Computed values

Ba2SnZn2 [Cmmm, No. 65] / r²SCAN / unscreened Drude ħω_p: 3.69 eV / minimum unscreened plasma energy over polarizations: 2.54 eV / energy of the lowest-lying plasmon: 9.98 eV / LSPR quality factor −ε′/ε″ (λ = 633 nm): 0.14 / solar absorptance of an opaque sample: 43 % / light transmittance τ_v of a 10 nm layer: 36 %
BaFe4O7Tm [P21, No. 4] / r2SCAN+U / valence band edge splitting ΔE_v between spin channels: 0.09 eV / width of the fully spin-polarized energy window above the CBM: 0.16 eV
B2CuMg2Pt5 [P4/mbm, No. 127] / r²SCAN / average volume of magnesium atoms by Bader partitioning: 5.2 Å^3 / average volume of platinum atoms by Bader partitioning: 19.5 Å^3 / average volume of copper atoms by Bader partitioning: 10.7 Å^3 / average volume of boron atoms by Bader partitioning: 7.1 Å^3
AsSZr [Immm, No. 71] / r²SCAN / Zr 4d partial density of states at the Fermi level per eV per Zr atom: 0.34 / As 4s partial density of states at the Fermi level per eV per As atom: 0.006 / As 4p partial density of states at the Fermi level per eV per As atom: 0.16 / S 3p partial density of states at the Fermi level per eV per S atom: 0.067